crystal; space group; system; theory; remark; result
Dy6HgSi2; No. 71; -; r²SCAN+rVV10; -; "mass density 8.95 g cm⁻³; energy relative to competing phases 23 meV/atom; D(EF) 0.73 per eV per atom"
BiRh2Te3; No. 6; -; r2SCAN; -; formation energy -0.43 eV per atom
Ag3Hg2Al3Te8; No. 81; -; HSE06; -; calculated band gap 1.37 eV
MgBeTe2; No. 33; -; G0W0 with spin-orbit coupling; -; calculated band gap 3.73 eV
VW4Ge2Si; No. 140; -; r2SCAN; -; atomic volume 14.4 Å^3/atom
Gd2O3; Cmce; -; r2SCAN; -; net magnetic moment μ 0.00 μ_B/atom
La3LuMo6O24; No. 1; no spin; r²SCANh; -; atomic volume 14.6 Å^3/atom
V2Cd2C; No. 164; (0001) facet; the study of adsorption in HSE06+D4 (starting from r²SCAN's structures); -; adsorption energy ΔE_O calculated with HSE06+D4 1.78 eV
Al4CO4; No. 36; -; r²SCAN+rVV10; -; "mass density 2.75 g cm⁻³; energy relative to competing phases 65 meV/atom; cohesive energy (E_coh) 6.28 eV per atom"
Na6Pt2O; No. 225; -; r2SCAN; -; net magnetic moment μ 0.00 μ_B/atom
Ba6HfO8; No. 225; (111) facet; r2SCAN; on (111), C next to Ba, H to Ba and O; "r2SCAN CH4(g) dissociative chemisorption barrier 0.27 eV; r²SCAN barrier height ΔE‡ for dissociating adsorbed CH4 0.52 eV; transition-state (TS) energy for CH4 splitting at the r2SCAN level 0.27 eV"
LiScRh4Ga2; No. 166; (12-38) facet; r2SCAN; -; work function 3.98 eV